With r²SCAN, we obtain for Pt₂Th in I4/mmm (no spin) a mass per unit volume of 16.36 g/cc, an E_coh of 7.09 eV atom⁻¹ and a DOS at the Fermi level of 0.295 per eV per atom.
With r²SCAN+U, we obtain for ReTiRa₂O₆ in P-3m1 a mass per unit volume of 9.01 g/cc.
With PBEsol, we obtain for tungstic oxide in I4/mcm a mass per unit volume of 6.93 g/cc. Experiment gives WO3 (P21/c) a density of 7.16 g/cm³ (specific gravity).
Calculations on TiTl₂Cl₆ in Fm-3m with PBE yield a mass per unit volume of 4.35 g/cc, an energy above the convex hull of competing phases of -20 meV atom⁻¹ and an E_coh of 3.39 eV atom⁻¹.
Calculations on L12 MnPt3 in Pm-3m with r²SCAN yield a mass per unit volume of 17.80 g/cc, an energy above the convex hull of competing phases of -41 meV atom⁻¹, an E_coh of 5.58 eV atom⁻¹ and a DOS at the Fermi level of 0.72 per eV per atom.
Calculations on FeBiLaNaO₆ in P2₁ with r²SCAN+U yield a mass per unit volume of 6.77 g/cc.
With r²SCAN, we obtain for CoZrP in Pnma a mass per unit volume of 7.27 g/cc, an energy above the convex hull of competing phases of -74 meV atom⁻¹, an E_coh of 5.74 eV atom⁻¹ and a DOS at the Fermi level of 0.14 per eV per atom.
Calculations on TlAgMg₂ in Cmcm with r²SCAN yield a mass per unit volume of 6.93 g/cc, an energy above the convex hull of competing phases of 93 meV atom⁻¹, an E_coh of 2.13 eV atom⁻¹ and a DOS at the Fermi level of 0.26 per eV per atom.
With PBE, we obtain for cobalt(II) metaphosphate in I4₁22 a mass per unit volume of 1.41 g/cc and an E_coh of 5.19 eV atom⁻¹.
Calculations on Cu(NH3)2Br in C2/c with r²SCAN+rVV10 yield a mass per unit volume of 2.71 g/cc, an energy above the convex hull of competing phases of 21 meV atom⁻¹ and an E_coh of 3.36 eV atom⁻¹.
With r²SCAN, we obtain for ZrCrSi in Pnma a mass per unit volume of 5.77 g/cc, an energy above the convex hull of competing phases of 25 meV atom⁻¹, an E_coh of 5.25 eV atom⁻¹ and a DOS at the Fermi level of 0.58 per eV per atom.
With r²SCAN, we obtain for EuLaO₂Se in Cmcm a mass per unit volume of 6.71 g/cc, an energy above the convex hull of competing phases of 30 meV atom⁻¹, an E_coh of 5.92 eV atom⁻¹ and a DOS at the Fermi level of 0.97 per eV per atom.
With r²SCAN+U, we obtain for VInF₃ in C2/m a mass per unit volume of 3.87 g/cc and an energy above the convex hull of competing phases of 81 meV atom⁻¹.
With PBE, we obtain for CuNaCl₂ in I-42d a mass per unit volume of 2.66 g/cc, an energy above the convex hull of competing phases of 55 meV atom⁻¹ and an E_coh of 2.96 eV atom⁻¹.
Calculations on FeSrH₈ in I-4m2 with r²SCAN yield a mass per unit volume of 3.11 g/cc, an energy above the convex hull of competing phases of 50 meV atom⁻¹ and an E_coh of 2.73 eV atom⁻¹.
With r²SCAN+rVV10, we obtain for BeZn₂MgTe₄ in I-4 a mass per unit volume of 5.03 g/cc, an energy above the convex hull of competing phases of 28 meV atom⁻¹ and an E_coh of 3.00 eV atom⁻¹.